barium strontium tin arsenide Ba2SrSn2As4 (C2/m)
functional: r2SCAN+rVV10
L* (CIELAB colour): 68
a* (CIELAB colour): 2
CIE b*: -1
CIE 1976 a,b chroma: 2

BaPdCuSn2 (P4/nmm)
functional: r2SCAN
free-carrier plasma energy without interband screening: 4.77 eV
smallest principal value of unscreened ħω_p: 3.52 eV
lowest volume plasmon energy Ep: 11.50 eV
quasi-static Q_LSPR (−ε1/ε2) at 633 nm: 0.80
solar absorptance of an opaque sample: 38 %
visible light transmittance of a 10 nm film: 45 %

La6RhSe3S2 (C2/m)
functional: r2SCAN+rVV10
ρλ figure of merit along the worst transport axis: 41.5 ×10⁻¹⁶ Ω m²

ZrRhPdGa (I-4m2)
functional: r2SCAN
atomic volume: 15.9 A^3/atom

lanthanum hafnium arsenide La3HfAs4 (Cmmm)
functional: r2SCAN+rVV10
average net Bader charge per La atom: 1.59 e
average net Bader charge per Hf atom: 1.84 e
average net Bader charge per As atom: -1.65 e

titanium copper aluminum carbide Ti3CuAl2C (Fd-3m)
functional: r2SCAN
incompressibility: 158 GPa

Na2WF6 (P42/mnm)
functional: HSE06
calculated band gap Eg: 2.11 eV

intermetallic Pt2CuIn (P4/mmm)
functional: r2SCAN
Im ε_inter at ħω = 0.5 eV: 61
Im ε_inter at ħω = 0.75 eV: 81
Im ε_inter at ħω = 1 eV: 36
Im ε_inter at ħω = 1.25 eV: 22
Im ε_inter at ħω = 1.5 eV: 22
Im ε_inter at ħω = 2 eV: 18

TiCu2Au3 (P4/mmm)
functional: r2SCAN
Drude plasma frequency: 5.86 eV
root mean square (RMS) electron velocity on the Fermi surface: 6.62 ×10⁵ m/s
resistivity–mean free path product (ρλ): 10.1 ×10⁻¹⁶ Ω m²
minimum plasma frequency: 5.03 eV
Drude plasma energy (maximum over directions): 6.23 eV
product of resistivity and electron mean free path along the most favourable axis: 9.06 ×10⁻¹⁶ Ω m²

intermetallic Ag4Zn4Al (I4/mmm)
functional: r2SCAN
shear modulus G: 31.7 GPa
E: 86.6 GPa
negative ratio of transverse to axial strain: 0.36
D_calc: 8.56 g/cc
K: 106 GPa
universal anisotropy factor AU: 4.0

HgGa4As4S (R3m)
functional: HSE06
calculated band gap Eg: 1.08 eV

C10H15NO2S (P21)
functional: r2SCAN + SOC
valence-band spin splitting Δv: 0.00 meV
conduction band spin-splitting energy: 0.00 meV